Computed values

Fe7Ge3S13 (Cc); DFT-r2SCAN; largest atomic moment: 3.26 μB; magnetisation: 0.09 T; lead of parallel spins over the best other order: -96 meV per magnetic atom
GaY₂Si (Amm2); DFT-r2SCAN; largest atomic moment: 0.11 μB; magnetisation: 0.00 T; size of the spin polarisation at Fermi level: 0.00 %; lead of parallel spins over the best other order: -13 meV per magnetic atom
CoTiB (Cmcm); DFT-r2SCAN; largest atomic moment: 1.80 μB; magnetisation: 0.59 T; size of the spin polarisation at Fermi level: 8 %; lead of parallel spins over the best other order: 6.7 meV per magnetic atom
FeMn₂Si₆ (P4/mmm); DFT-r2SCAN; largest atomic moment: 0.74 μB; magnetisation: 0.00 T; size of the spin polarisation at Fermi level: 0.00 %; lead of parallel spins over the best other order: -5 meV per magnetic atom